DFT results

With HSE06-D3(BJ)//r²SCAN+rVV10 with a ωB97M-V cluster correction, we obtain for the reaction O-H* + SiH3(NiPr2) → O-SiH2(NiPr2)* + H2 (first ligand exchange) on amorphous SiO2 surface with 4.1 OH groups per square nanometer (1.45 nm² cell) (remark: r2SCAN+rVV10 missed its lab check on barriers; one patch of a glass that a learned potential made) a reaction barrier with respect to the adsorbed initial state of 1.74 eV. Calculations on the etch step (*Ge)2(*GeH)Ge(OH) + HBr(g) → (*Ge)2GeBr(OH) + *GeH2 (HBr breaking the Ge-Ge dimer bond) on (OH + H)/Ge(100)-(2×1) (one pair on each dimer, every OH on the same side of the row) (at the Ge that starts bonded to O at 1.80, Ge at 2.44, Ge at 2.45 and Ge at 2.51 Å, whose 2.51 Å bond breaks, 1.28 nm² cell) with RPBE//r²SCAN+rVV10 (remark: r2SCAN+rVV10 missed its lab check on barriers; a higher saddle may lie on the way; a proton is already shared or passed in the adsorbed state) yield an activation energy E_a with respect to the adsorbed reactant state of 1.42 eV.